crystal; case; method; remark; Bader effective charge of carbon in the ground state [e]; C Bader charge (core-hole state, incl. hole charge) [e]; screening electrons gained by the adsorbate with the core hole (Bader count, which overstates charge transfer)
a-SiO₂ functionalized with OH at 4.1 groups/nm²; "C atom (in C4H8O; bonded to H, O and C, and to O of the surface) of reacted butanal (inserted into a surface Si-O bond), θ = 0.69 nm⁻²"; r2SCAN on r2SCAN+rVV10 geometries; "one small patch, and a learned potential made the glass; the surface is metastable, as it has a lower form; other products may be lower"; 1.05; -0.03; 0.64